DFT results

Task: estimate the r2SCAN on r2SCAN+rVV10 geometries result for an F atom (bonded to 2 Hf of the surface) of reacted WF6 (split into F5H2NW (with NH2 from the slab, on Hf and O) and F (on Hf)) on aminated m-HfO2(001) with 3.8 bridging NH2/nm² and 3.8 bridging OH/nm² (surface coverage 0.95 nm⁻²) (remark: the surface is metastable, as it has a lower form; other products may be lower).
Answer: Bader effective charge of fluorine in the ground state -0.75 e, Bader charge of F with the core hole (hole charge included) -0.02 e and ΔN_Bader of the adsorbate (core-hole state minus ground state, overestimates charge transfer) 0.30